At the PBEsol level, the (10-10) surface of kotulskite (PdTe) [P6_3/mmc, no. 194] (14.4 Å film) shows a DOS within ~0.2 eV of EF of 0.476 states/eV per atom.
At the r2SCAN+rVV10 level, the (11-20) surface of Co2PtNiCu4 [P3m1, no. 156] (6.4 Å film) shows a DOS within ~0.2 eV of EF of 0.645 states/eV per atom, a degree of spin polarisation around EF of -45.25 % and a highest spin magnetic moment among all atomic sites of 2.111 μ_B.
According to HSE06, the (001) surface of MgPd2As [Pnma, no. 62] (5.6 Å film) has a DOS within ~0.2 eV of EF of 0.405 states/eV per atom.
According to HSE06, the (110) surface of half-Heusler YbPdBi (4.7 Å film) has a DOS within ~0.2 eV of EF of 0.714 states/eV per atom.